compound & symmetry & case & theory & remark & result & lab value \\
\hline
ruthenium monosulfide & No. 129 & nanosheet, 4 ML & rVV10 & - & density of states within about 0.2 eV of the Fermi level 0.333 states/eV per atom & - \\
NbNi2 & No. 139 & neutral Ni monovacancy, 27-atom supercell, Ni-rich conditions & DFT-PBEsol & - & formation energy 1.92 eV & - \\
HfZrBi & No. 62 & substitutional Mg on the Bi site, 1 of 8 replaced & MS-B86bl & doubtful: it includes the strain energy of another functional's geometry & substitution energy 1.91 eV & - \\
SrOsO3 & No. 12 & (001) surface plane, thickness t = 12.3 Å & r2SCAN+rVV10 & - & surface energy 1.10 J/m² & - \\
SrCa2Pt9 & No. 12 & substitutional Hf on the Ca site, 1 of 6 replaced & BEEF-vdW & - & density of states within about 0.4 eV of the Fermi level 0.610 states/eV per atom & - \\
Al2S3 & C2/m & - & rev-vdW-DF2 & doubtful: it includes the strain energy of another functional's geometry & formation energy -1.21 eV per atom & Al2S3 (P61): formation enthalpy -172.9 kcal/mol, or -1.5 eV/atom (298 K, combustion microbomb calorimetry) \\
BaCu2P4 & No. 70 & (010) surface plane, thickness t = 5.0 Å & r2SCAN+SOC & - & theoretical band gap 0.18 eV & - \\
MnAuO3 & P21/m & neutral O vacancy (next to 1 Au and 2 Mn), 30-atom cell & vdW-DF-cx & not the ground state; doubtful: the moment doesn't fit the electron count, so bands are partly filled on this k-mesh & net spin moment of the cell 23.5 μB; largest spin moment on one atom 3.710 μB & - \\
FePt6Cu & No. 123 & substitutional Ga on the Cu site, 1 of 4 replaced & DFT (r2SCAN) & doubtful & net spin moment of the cell 18.34 μB & - \\
Ca2MnBr6 & - & neutral Br monovacancy (next to 3 Ca) in a sheet, 27-atom simulation cell & DFT (LDA) & doubtful & ionization energy 3.99 eV & - \\
Ca2Au3Al4Si2 & Cmmm & (110) surface, 8.1 Å film & DFT (r2SCAN) & - & work function 4.10 eV & - \\
SiBiTe3 & - & neutral Te-on-Bi antisite in a sheet, 30-atom simulation cell & mTASK & - & net spin moment of the cell 1 μB; largest spin moment on one atom 0.367 μB & - \\
Rb2LiAs & No. 63 & (010) surface plane, thickness t = 20.5 Å & DFT-PBEsol & - & mean distance to the nearest neighbour 2.948 Å; distance between the film's outermost nuclei 19.79 Å; shortest distance between two atoms 2.404 Å & - \\
Pt2Pd2Ni5 & No. 12 & (001) surface plane, thickness t = 11.0 Å & HISS & doubtful: it includes the strain energy of another functional's geometry & surface energy 1.37 J/m² & - \\
Th3P4-type La3Se4 & - & substitutional I on the Se site, 1 of 16 replaced & DFT (r2SCAN) & - & substitution energy 1.93 eV & - \\
NiIn2 & No. 70 & (100) surface plane, thickness t = 7.9 Å & HSE12 & - & theoretical band gap 0.00 eV & - \\
ordered Ge1.5Si1.5N4 & No. 9 & neutral N monovacancy (site 6 of 8), 28-atom cell, μi = μi(pure element) & hybrid DFT (HSE06) & doubtful: it includes the strain energy of another functional's geometry & formation energy 4.91 eV & - \\
FeCoPtNi & No. 160 & (11-20) surface plane, thickness t = 3.9 Å & PBEsol+DMFT & - & largest lasting moment of a d shell in the paramagnet 2.795 μB; largest instantaneous moment of a d shell 2.946 μB & - \\
ThSe & - & (110) film, about 10 Å thick, with Hf for the outermost Th & hybrid DFT (HSE06) & - & theoretical band gap 0.00 eV & - \\
YRuSi & No. 129 & (100) surface plane, thickness t = 6.2 Å & hybrid DFT (HSE06) & - & density of states within about 0.2 eV of the Fermi level 0.532 states/eV per atom & - \\
Sc2Pd2Sn & No. 127 & (100) surface plane, thickness t = 11.2 Å & DFT (r2SCAN) & - & surface energy 1.44 J/m² & - \\
CsLiCuAgBr4 & C2 & - & r2SCAN+D3(BJ) & doubtful: it includes the strain energy of another functional's geometry & energy of mixing from CsLiCu2Br4 and CsLiAg2Br4 in the I222 structure 2.158 meV/atom & - \\
RhPd12Ag3 & No. 123 & - & TASK & doubtful: the run may have ended in a false, metastable or unconverged electronic or spin state & density of states within about 0.4 eV of the Fermi level 1.180 states/eV per atom; spin polarisation near the Fermi level -1.12 %; largest spin moment on one atom 0.042 μB & - \\
V3C2 & No. 63 & - & DFT (r2SCAN) & - & density of states within about 0.2 eV of the Fermi level 0.454 states/eV per atom & - \\